1. In3Ga2N5 (space group Cm), Si substituting for N (site 2 of 5), 1 in 15: PBEsol+D3 (remark: doubtful: it includes the strain energy of another functional's geometry) substitution energy 3.51 eV
2. LiScI$_4$ (space group C2/m, #12), point defect $\mathrm{Te_{I}}$ (next to 1 Li and 2 Sc), 1 in 24: HSE06+D3(BJ) (remark: doubtful: it includes the strain energy of another functional's geometry) substitution energy 2.18 eV
3. CoPt3 (space group Pm-3m), Ni substituting for Pt, 1 in 24: HSE06 hybrid DFT substitution energy -0.21 eV
4. ZrSi$_2$O$_6$ (space group C2/c, #15), point defect $\mathrm{S_{O}}$ (site 3 of 3), 1 in 24: MACE-MPA-0+D3(BJ) (machine-learned potential) substitution energy 3.82 eV